Calculated properties

Ga3AlP2As2 [Cm], (010) surface, 9.8 Å film
functional: r²SCAN
E_vac − E_VBM: 5.45 eV

Al3N8V3 [No. 146], point defect C_{N} (next to 3 Al), doped with 6.25% carbon
functional: revTPSS
total magnetization of the cell: 1 Bohr magnetons
largest local magnetic moment (spin contribution): 0.233 Bohr magnetons

ordered Ge0.5Si0.5O2 [No. 4], (0 0 1)-oriented surface, 7.0 Å slab
functional: GGA-PBEsol
E_vac − E_VBM: 8.07 eV

BrKO3 [No. 160], (11-20)-oriented surface, 8.9 Å slab
functional: GGA-PBEsol
E_vac − E_VBM: 6.59 eV